Calculated properties

According to r2SCAN+rVV10, initially bare 4H-SiC(11-20) after adsorption of 18.6 F per nm² (1.07 nm² slab cell) (remark: a rebuilt layer, which a real surface needn't reach; this method missed its lab check on level shifts) has a modification-induced vacuum level shift, measured against the potential deep inside the slab of 1.58 eV.
According to HSE06//r2SCAN+rVV10, 6.2 HF nm⁻² adsorbed on fluorinated anatase TiO₂(001) bearing 4.7 terminal F nm⁻² (1.28 nm² slab cell) (remark: a rebuilt layer, which a real surface needn't reach) has a modification-induced vacuum level shift, measured against the potential deep inside the slab of -0.45 eV.
At the rev-vdW-DF2//r2SCAN+rVV10 level, a rearranged form of amorphous Al2O3 with OH, after replacing 3.6 OH per nm² by Cl (1.11 nm² cell) (remark: a rebuilt layer, which a real surface needn't reach; one patch of a glass that a learned potential made) shows a modification-induced vacuum level shift, measured against the potential deep inside the slab of 2.43 eV.
According to RPBE//r2SCAN+rVV10, initially bare tetragonal SrTiO3(001), SrO-ended, after replacing 5.0 O per nm² by 2 Cl each (1.21 nm² cell) (remark: a rebuilt layer, which a real surface needn't reach) has a modification-induced vacuum level shift, measured against the potential deep inside the slab of 3.37 eV.
According to RPBE//r2SCAN+rVV10, a rearranged form of bare β-Si3N4(0001), after replacing 2 N by 3 O at 1.3 places per nm² (1.50 nm² cell) (remark: a rebuilt layer, which a real surface needn't reach) has a modification-induced vacuum level shift, measured against the potential deep inside the slab of 0.25 eV.
At the RPBE//r2SCAN+rVV10 level, a rearranged form of fluorinated hexagonal La2O3(0001), with F, after replacing 1.7 O per nm² by 2 F each (1.20 nm² cell) shows a modification-induced vacuum level shift, measured against the potential deep inside the slab of 0.30 eV.